Computed values

[DD-PBE0 on HSE06 geometries] baddeleyite-type HfO2, Al at the Hf position paired with Nb at the Hf position, charge +1, spin 1/2, about C1 symmetry, nucleus: Hf with 7 O at 2.03 to 2.28 Å, 2.28 Å from the atom with the most spin (remark: a lower, rearranged state exists; the isotropic part lacks core polarization): isotropic ¹⁷⁷Hf hyperfine coupling a = -14.4 MHz, axial ¹⁷⁷Hf hyperfine coupling b (A∥ = a + 2b) = -0.74 MHz